First-principles data

With r2SCAN, we obtain for the 24 Zn atoms in amorphous InGaZnO4 (cooled at 270 K/ps) (defect-free, quenched sample 2) (remark: not checked against measurements; a learned potential made the glass) a standard deviation of per-atom Zn 1s binding-energy shifts in the initial-state approximation of 0.33 eV, a most negative Zn 1s core-level binding-energy shift from the average (initial-state approximation) of -0.62 eV and an initial-state E_B,max − ⟨E_B⟩ for the Zn 1s level of these atoms of 0.81 eV.
With harmonic transition-state theory on optB88-vdW//rev-vdW-DF2, we obtain for Pt(CH₃)₂(CO)* → Pt(CH₃)₂* + CO* on Si-terminated PtSi(011) (b < a < c) (remark: the same calculation in rev-vdW-DF2 missed its lab check on barriers; a pose with a barely broken bond is lower) a log10(k_rev/s⁻¹) at 300 °C, per site at unit coverages of 9.3.